Simulation summary

r²SCAN+rVV10 predicts that hexagonal W₂Si₃As₃TeS₃ (P-6) has a computed band gap of 0.86 eV. HSE06 gives GeSeS (I212121) a computed band gap of 2.89 eV.